Calculated properties

Compound & Space group & Case & Functional & Remark & Result \\
\hline
AlGaZnAs2S & P3m1, #156 & (01-14) face & DFT (r2SCAN) & - & specific surface energy 0.7 J/m^2 \\
AlMgPO & Cmc21, #36 & - & r2SCAN+rVV10 & - & formation enthalpy -1.8 eV/atom \\
AgCuSbO4 & P2/c & - & r2SCAN+rVV10 & - & D_calc 7.15 g/cm^3; cohesion energy 4.12 eV/atom \\
Rh2Co3Fe3 & Amm2, #38 & - & DFT (r2SCAN) & - & volume per atom 12 A^3/atom \\
Zr5GaBi & Pnma & - & DFT (r2SCAN) & - & total magnetic moment per atom 0.0 μB/atom \\
SrFe2O3(OH)2·9H2O & P-1, #2 & - & r2SCAN+rVV10 & - & formation enthalpy -1.3 eV/atom \\
CoB2O4 & C2/c, #15 & double counting: following, bands: pbesol, kelvin: 600 & PBEsol+DMFT at 600 K, paramagnetic & - & DMFT band gap in the paramagnetic phase 5.5 eV; largest long-lived local moment along one axis in paramagnetic DMFT 2.89 Bohr magnetons; largest DMFT instantaneous local moment m_inst along the spin quantisation axis 2.91 Bohr magnetons \\
ZnGeN2H6S6 & I212121, #24 & start: r²SCAN & G0W0 from r2SCAN & - & minimum direct gap from r²SCAN-based G₀W₀ 5.21 eV; energy difference between the lowest direct and fundamental quasiparticle gaps (G₀W₀, r²SCAN starting point) 0.11 eV \\
Fe2AgNaS4 & P21, #4 & - & DFT (r2SCAN) & - & formation enthalpy -0.7 eV/atom \\
Si3B10C & Cm, #8 & - & DFT (r2SCAN) & - & volume per atom 10 A^3/atom \\
CaB2C2 & I4/mcm & - & r2SCAN+rVV10 & - & bulk modulus 145 GPa \\
TiCrPt2O6 & Cmmm, #65 & - & r2SCAN+U & the magnetic order is undecided & maximum local magnetic moment 2.40 Bohr magnetons; saturation magnetization 0.24 T; Fermi-level spin polarization magnitude 85 %; E(lowest non-FM order) − E(FM) 4 meV per magnetic atom \\